Computed values

amorphous SiO2/largely crystalline HfO2 with a mixed oxide layer of 75% Rb and 25% Ga by r2SCAN (remark: a learned potential made the glass) => gate threshold voltage shift -1.394 V, added thickness 2.708 Å, per-cation energy referenced to the corresponding crystalline oxide -1.465 eV
amorphous SiO2/largely crystalline HfO2 with a mixed oxide layer of 50% Nd and 50% U at 3.6×10¹⁴ cations/cm² by r2SCAN (remark: a learned potential made the glass; this method failed its lab check) => gate threshold voltage shift -0.228 V, added thickness 1.720 Å, per-cation energy referenced to the corresponding crystalline oxide -0.171 eV
amorphous SiO2/largely crystalline HfO2 with a mixed oxide layer of 75% Al and 25% Ge by r2SCAN (remark: a learned potential made the glass) => gate threshold voltage shift 0.224 V, added thickness 2.140 Å, per-cation energy referenced to the corresponding crystalline oxide 0.363 eV
amorphous SiO2/largely crystalline HfO2 with a mixed oxide layer of 75% Ag and 25% Mo by r2SCAN (remark: a learned potential made the glass) => gate threshold voltage shift -0.892 V, added thickness 2.558 Å, per-cation energy referenced to the corresponding crystalline oxide -0.112 eV
amorphous SiO2/largely crystalline HfO2 with an oxide layer of 75% Ba and 25% Y by r2SCAN (remark: a learned potential made the glass) => gate threshold voltage shift -1.220 V, added thickness 2.956 Å, per-cation energy referenced to the corresponding crystalline oxide -1.120 eV
amorphous SiO2/largely crystalline HfO2 with a mixed oxide layer of 50% Li and 50% P by r2SCAN (remark: a learned potential made the glass) => gate threshold voltage shift -0.717 V, added thickness 2.427 Å, per-cation energy referenced to the corresponding crystalline oxide -0.972 eV
amorphous SiO2/largely crystalline HfO2 with a mixed oxide layer of 50% Be and 50% P by r2SCAN (remark: a learned potential made the glass) => gate threshold voltage shift -0.254 V, added thickness 2.517 Å, per-cation energy referenced to the corresponding crystalline oxide -0.234 eV
amorphous SiO2/largely crystalline HfO2 with an oxide layer of 50% Ca and 50% Pr by r2SCAN (remark: a learned potential made the glass) => gate threshold voltage shift -0.807 V, added thickness 2.442 Å, per-cation energy referenced to the corresponding crystalline oxide -0.527 eV
amorphous SiO2/largely crystalline HfO2 with a mixed oxide layer of 75% La and 25% Ba by r2SCAN (remark: a learned potential made the glass) => gate threshold voltage shift -0.888 V, added thickness 2.964 Å, per-cation energy referenced to the corresponding crystalline oxide -0.771 eV
amorphous SiO2/largely crystalline HfO2 with a mixed oxide layer of 75% Al and 25% Hg by r2SCAN (remark: a learned potential made the glass) => gate threshold voltage shift -0.363 V, added thickness 2.094 Å, per-cation energy referenced to the corresponding crystalline oxide 0.365 eV
amorphous SiO2/largely crystalline HfO2 with an oxide layer of 75% Ta and 25% Mg by r2SCAN (remark: a learned potential made the glass) => gate threshold voltage shift -0.148 V, added thickness 2.886 Å, per-cation energy referenced to the corresponding crystalline oxide 0.144 eV
amorphous SiO2/largely crystalline HfO2 with a mixed oxide layer of 75% Ac and 25% Lu by r2SCAN (remark: a learned potential made the glass) => gate threshold voltage shift -0.499 V, added thickness 3.141 Å, per-cation energy referenced to the corresponding crystalline oxide -0.476 eV
amorphous SiO2/largely crystalline HfO2 with a mixed oxide layer of 75% Ti and 25% In by r2SCAN (remark: a learned potential made the glass) => gate threshold voltage shift -0.133 V, added thickness 2.465 Å, per-cation energy referenced to the corresponding crystalline oxide 0.230 eV
amorphous SiO2/largely crystalline HfO2 with a mixed oxide layer of 75% La and 25% Nb by r2SCAN (remark: a learned potential made the glass) => gate threshold voltage shift -0.548 V, added thickness 3.030 Å, per-cation energy referenced to the corresponding crystalline oxide -0.492 eV
amorphous SiO2/largely crystalline HfO2 with an oxide layer of 50% Ba and 50% Ga by r2SCAN (remark: a learned potential made the glass) => gate threshold voltage shift -0.695 V, added thickness 2.565 Å, per-cation energy referenced to the corresponding crystalline oxide -0.844 eV
amorphous SiO2/largely crystalline HfO2 with a mixed oxide layer of 75% Ge and 25% Ce by r2SCAN (remark: a learned potential made the glass) => gate threshold voltage shift -0.281 V, added thickness 2.811 Å, per-cation energy referenced to the corresponding crystalline oxide 0.413 eV